DFT results

Compound & Space group & Case & Theory & Remark & Result \\
\hline
AlN (aluminium nitride) & - & scandium substituting for aluminum neighboring a nitrogen self-interstitial, q = 0, point group Cs & r²SCAN & - & d(N–N) at the defect 1.352 Å; total magnetic moment (spin contribution) 1 Bohr magnetons \\
amorphous Ga-Zn-O with Ga:Zn = 2:1 & - & O atom (bonded to 3 Ga; 2.63 Å from the defect) at an O vacancy with one H 3.6 Å away (charge -1; as H on metal; the missing O was bonded to 2 Ga and 1 Zn; the metals nearest to the vacant site are Ga at 1.5 Å, Ga at 1.6 Å, Zn at 2.1 Å, Ga at 3.2 Å and Ga at 3.2 Å) & LAK on r2SCAN geometries & such values missed their lab check; a learned potential made the glass; metals trap two of the electrons; includes a lasting rearrangement of the glass & oxygen-17 quadrupolar coupling C_Q 4.43 MHz \\
otherwise Cl-covered Si(001)-2×1 & - & band of the Si-Cl stretch of Cl bonded to Si (one mode per cell) at the reacting site after the step SiHCl3(g) → SiHCl2* + Cl* (at the two atoms of one dimer (bare Si and bare Si)), 2.4 nm² cell & GGA-PBEsol & not checked against measurements; the product may have lower forms & out-of-plane IR intensity per cell 0.3 km/mol \\
pristine (001) facet of monoclinic-phase ZrO$_{2}$ & - & ordered monolayer of the sulfonic acid C8H18O3S (R-SO3H → RSO3* + H*, R = octyl, H* on a surface anion), surface density 2.48 molecules per nm², 2 in each cell & optB88-vdW on rev-vdW-DF2 geometries & this kind of calculation missed its lab check; such changes were mostly too negative; the surface may rebuild to a lower form; includes a rearrangement of the surface & vacuum level shift ΔE$_{vac}$ on coating, excluding band bending -1.05 eV \\
individual Ni adatom on Cu(111) at +3% (tensile) in-plane biaxial strain & - & - & transition-state theory on r2SCAN+rVV10 & not checked against measurements; only a scale, as the barrier is under 3 kT & rate constant k$_{hop}$(25 °C) per path, easiest direction 2.2e+11 s⁻¹; rate constant k$_{hop}$(100 °C) per path, easiest direction 3.5e+11 s⁻¹; rate constant k$_{hop}$(250 °C) per path, easiest direction 5.9e+11 s⁻¹; rate constant k$_{hop}$(400 °C) per path, easiest direction 7.9e+11 s⁻¹ \\
β-gallium sesquioxide & C2/m & magnesium substituting for gallium neighboring tin substituting for gallium, Ga site (6 × O, 1.94–2.07 Å), q = 0 & r²SCAN & such values missed their lab check, which had only other elements & Ga 2p XPS binding energy shift from the pristine host (initial-state approximation, one atom 2.8 Å away from the defect center) 0.02 eV; Ga 2p XPS binding energy shift from the pristine host (initial-state approximation, one atom 4.0 Å away from the defect center) -0.17 eV; Ga 2p XPS binding energy shift from the pristine host (initial-state approximation, one atom 4.5 Å away from the defect center) -0.26 eV; Ga 2p XPS binding energy shift from the pristine host (initial-state approximation, one atom 4.7 Å away from the defect center) 0.20 eV \\
CoCl$_{2}$(ads) on (Al,Co)-terminated CoAl(110) with C$_{2}$H$_{5}$(ads) already present at 5.5 nm⁻² & - & cell cross-section 0.91 nm^2 & rev-vdW-DF2 & this method missed its lab check on clean surfaces; the layer rearranges into a higher form than its reference, and a lower one may exist; it may split as it lands; the search may have missed a lower arrangement of the layer & change in adsorbate binding energy from the clean surface (positive = weakened, negative = strengthened) 1.19 eV \\
alpha-aluminum(III) oxide & - & carbon substituting for oxygen neighboring carbon substituting for oxygen, most stable geometry for each charge state & DD-r2SCAN & not checked against measurements & Ω$_{rel}$ for q = +2 with E$_{F}$ at the valence-band maximum 11.2 Å³; relaxation volume for q = +2, E$_{F}$ at the CBM 27.3 Å³; dE_f/dε_∥ ((001) biaxial strain, tension positive, charge state +2, E$_{F}$ = E$_{VBM}$) -182 meV/%; strain derivative of the defect formation energy for uniaxial stress along [100] (tensile strain positive), charge state +2, E$_{F}$ at the VBM, minimum over defect orientations -95 meV/%; formation energy change per unit tensile strain under [100] uniaxial stress, highest value over orientations, q = +2, E$_{F}$ at the valence band maximum -46 meV/% \\
perovskite cell of 8 SrTiO$_{3}$ units with co-substitution of 3 Sr by La and 3 Ti by Al & - & single SQS, zero stress, space group P1, pseudocubic axes with a ≤ b ≤ c & DFT-LDA & the same calculation in r2SCAN+rVV10 missed its lab check; omits the quantum motion that keeps real SrTiO3 non-polar & relative weight of the soft mode in the phonon part of the permittivity (E ∥ b) 0.14 \\
a-InGaZnO (In:Ga:Zn = 4:1:1) & - & O atom (neighbours Zn at 1.93 Å (which has 4 O), In at 2.11 Å (6 O), In at 2.15 Å (5 O), In at 2.53 Å (4 O); 3.1 Å from the defect) at an O vacancy (charge 0; the missing O was bonded to 4 In; nearest metals In at 1.8 Å, In at 2.1 Å, In at 2.2 Å, In at 2.8 Å and In at 3.5 Å), broadened by 1 eV, energy scale aligned to the experimental peak of ZnO & r2SCAN with half a core hole & not checked against measurements; a learned potential made the glass; includes a lasting rearrangement of the glass & maximum cross-section σ$_{max}$ of the 1st of 4 O K-edge absorption peaks 1.01 Mb; O K-edge absorption cross section at the 2nd of 4 peaks 0.86 Mb; O K-edge NEXAFS cross section at the 3rd of 4 maxima 0.78 Mb; O K-edge absorption cross section at the 4th of 4 peaks 0.43 Mb \\
silicon nitride wet-etch step in which H2O cleaves the Si-N bond of the model cluster Si(NH$_{2}$)$_{2}$(OH)-NHSiH$_{3}$ in aqueous solution & - & +4 explicit H2O, pure H2O, associative & PBE0-D3(BJ)/SMD//B3LYP-D4 & this method missed its lab check; in ωB97M-V/SMD it lies below a neighboring minimum, so is no barrier from that side & ΔG‡ of TS4 (H transfer) measured from the separated reactants at 25 °C 20.0 kJ mol⁻¹ \\
short-circuited Ru(0001)/HfO$_{2}$(111)/Ru(0001) capacitor with a polar Pca2_1 film & - & 6 cation planes thick, hcp Ru strained to fit the film, abrupt single-domain model, polarization counted from cubic fluorite, polarized from bottom to top, with one O vacancy just under cation plane 6 from the bottom (by its place in the cubic fluorite), on a site that is fourfold in the bulk, one per 45 Å², neutral cell, planes counted from the interface that the polarization points away from & r2SCAN+rVV10 & not checked against measurements; the vacancy moved to another sort of site, and these values are for that one & average cation charge from Bader analysis in cation layer 1 2.57 e; average cation charge from Bader analysis in cation layer 2 2.66 e; average cation charge from Bader analysis in cation layer 3 2.66 e; average cation charge from Bader analysis in cation layer 4 2.66 e; average cation charge from Bader analysis in cation layer 5 2.66 e; average cation charge from Bader analysis in cation layer 6 2.41 e \\